1. Cs4K2Rb2Se3S (Fmm2): HISS compression modulus 15 GPa
2. AlInSiS (Cc): PET-MAD-S 1.6 (machine-learned potential) compression modulus 60 GPa
3. RuPdAl2 (P4/mmm, #123): PET-OMAD-S (machine-learned potential) compression modulus 183 GPa
4. Rb2PbSe2O8 (R-3m): DFT-PBEsol compression modulus 39 GPa
5. ZrTiAu (I4mm, #107): EAM (force field) (remark: doubtful: it relaxed to a cell whose proportions differ from the given one's by over 8%) compression modulus 115 GPa
6. MgCdV2O7 (C2, #5): DFT (r2SCAN) compression modulus 99 GPa
7. K2MgCdAs2 (P-4m2): PET-OMAD-S (machine-learned potential) compression modulus 28 GPa
8. Ga4NP2Sb (Pmm2): hybrid DFT (HSE06) compression modulus 89 GPa
9. BaMgLi2V2O8 (P-3, #147): DFT-PBEsol compression modulus 84 GPa
10. CaAl2Ge2O8 (P-3, #147): DFT-PBEsol compression modulus 96 GPa
11. Co4Hf3Ga (Im-3m, #229): MACE-MPA-0 (machine-learned potential) compression modulus 150 GPa
12. ZnAlInTiO6 (R3, #146): DFT-PBEsol compression modulus 176 GPa
13. Ti6P (P-31m, #162): PET-OMAD-S (machine-learned potential) compression modulus 108 GPa
14. Pd3NaAg2O6 (P2/m, #10): DFT-PBEsol compression modulus 113 GPa
15. Au2ZnGeTe4 (I-42m, #121): MACE-MPA-0 (machine-learned potential) compression modulus 40 GPa
16. In5P3As2 (I-4m2, #119): DFT-PBEsol compression modulus 62 GPa
17. alpha-CdSO4: DFT-PBEsol compression modulus 61 GPa
18. Lu6Pb3O2 (I4/mmm, #139): DFT (LDA) compression modulus 89 GPa
19. YLu3Co4 (Cm, #8): SevenNet-l3i5 (machine-learned potential) (remark: doubtful: it relaxed to a cell whose proportions differ from the given one's by over 8%) compression modulus 72 GPa
20. NbRh3Al2 (P4/mmm, #123): hybrid DFT (HSE06) compression modulus 231 GPa
21. In4AsPBi2 (I-4, #82): DFT-PBEsol compression modulus 46 GPa
22. HfZr3Au2 (P4mm, #99): hybrid DFT (HSE06) compression modulus 130 GPa
23. Ta3ZrW2 (P4/mmm, #123): DFT-PBEsol compression modulus 198 GPa
24. Mg4Bi2O (I4/mmm, #139): DFT-PBEsol compression modulus 57 GPa
25. HfSnGe2O8 (Cmmm, #65): DFT (r2SCAN) compression modulus 236 GPa
26. KScTeSe (P1, #1): hybrid DFT (HSE06) compression modulus 36 GPa
27. Nb2PtAu (P4/mmm, #123): hybrid DFT (HSE06) compression modulus 223 GPa
28. InGa2Se2 (R3m, #160): PET-OMat-S (machine-learned potential) compression modulus 40 GPa
29. InAl2As2Bi (Pm, #6): SevenNet-0+D3(BJ) (machine-learned potential) compression modulus 53 GPa
30. Sr2LuWO6 (C2/m, #12): hybrid DFT (HSE06) compression modulus 157 GPa
31. FeNiP (P4/nmm, #129): SevenNet-l3i5 (machine-learned potential) compression modulus 190 GPa
32. KMgBiBr6 (P312): DFT (LDA) compression modulus 19 GPa